Simulation summary

## WMo2 in Fmmm
r2SCAN, for the best-conducting or the mean polarisation results
remark: above a zero of ε1 at 1.50 eV that is too damped to count
lowest plasmon resonance energy (max-conductivity or avg. polarization): 10.91 eV

## Ca2LaGa4 in Immm
r2SCAN results
magnetization M: 0.00 μ_B/atom

## AlCuTeSe(11-1) surface in No. 9
r2SCAN+rVV10 results
γ_surf: 0.58 J m-2

## beta-tricalcium dinitride
the Wannier-Mott model (on r2SCAN's masses and permittivity) results
remark: by the Wannier-Mott model
calculated excitonic binding energy entering the optical bandgap: 0.10 eV